First-principles data

## Mn substituted on the Co site at the CoSi2 (fluorite) Σ5 (310)[001] symmetric tilt boundary, solute coverage of 1.12 nm⁻²
RPBE results
remark: not checked against measurements; a lower structure may exist
segregation energy from the same sort of site in bulk CoSi2 (negative if bound) (most stable site): -1.06 eV